Formula  Symmetry  Method  Real part of the dielectric constant at a wavelength of 633 nm  ε_2 at 633 nm
YMgRh4Ga2  P4/mmm  DFT (r2SCAN)  3.6  23
cubic Y2PtZn  Fm-3m, cubic  DFT (r2SCAN)  -3.7  7.1
hexagonal NbV2B6  P6/mmm, hexagonal  DFT (r2SCAN)  -8.0  18
hexagonal Ti3Ir3Ge2Si  P-62m, hexagonal  DFT (r2SCAN)  9.5  24
monoclinic Y6BiAs2Se3  C2/m, monoclinic  r²SCAN+rVV10  4.4  3.5
NiCu3  Pmmn  DFT (r2SCAN)  -9.7  20
cubic Ba6Sr2RhPt  Fm-3m, cubic  DFT (r2SCAN)  -3.3  13
tetragonal Hf5TaRu4  P4/mmm, tetragonal  DFT (r2SCAN)  2.9  24
Ca2Pt3AgGa4  P-4m2  DFT (r2SCAN)  -13  12
CaIrO3  Cmcm  DFT (r2SCAN)  5.0  0.53
hexagonal ordered Mg2.5Zn0.5Ga  P63/mmc, hexagonal  DFT (r2SCAN)  -8.1  60
Ti4V2Mo  R-3m  DFT (r2SCAN)  -1.8  19
CaPd4Si2  P42/mnm  DFT (r2SCAN)  -10  17
monoclinic CaZn4Ge2  P2/m, monoclinic  DFT (r2SCAN)  6.4  26
rhombohedral Y3In3TiSe8  R-3m, rhombohedral  r²SCAN+rVV10  7.7  3.2
Co2PdPt3  P4/mmm  DFT (r2SCAN)  -15  25
monoclinic Ag5Au2Ga2  C2/m, monoclinic  DFT (r2SCAN)  -17  11
tetragonal CeCoGe  P4/nmm, tetragonal  DFT (r2SCAN)  -2.2  18
orthorhombic YRh2Al5  Immm, orthorhombic  DFT (r2SCAN)  -4.2  17
LaPdPt4  F-43m  DFT (r2SCAN)  0.72  26
hexagonal BaNi2In9  P6/mmm, hexagonal  DFT (r2SCAN)  -14  26
monoclinic Ta4W3  Cm, monoclinic  DFT (r2SCAN)  0.37  21
Y5Sb4S  I4/m  r²SCAN+rVV10  9.7  9.7
monoclinic Mo2NiRh6  C2/m, monoclinic  DFT (r2SCAN)  -13  49
ScGa  Cmcm  DFT (r2SCAN)  -2.3  16
Y3Ni2Zn9  Immm  DFT (r2SCAN)  -8.9  15
orthorhombic Hf7B6C3  Cmmm, orthorhombic  DFT (r2SCAN)  8.3  20
hexagonal Y3ZnAl3Ge2  P-62m, hexagonal  DFT (r2SCAN)  5.4  27
MoRh2Pt6  P42/mnm  DFT (r2SCAN)  -28  42
orthorhombic NbW14Mo  Cmmm, orthorhombic  DFT (r2SCAN)  2.6  27
Hf4ZnGe  P4/mcc  DFT (r2SCAN)  1.8  15
Sc5Rh6Sn  Immm  DFT (r2SCAN)  -3.0  13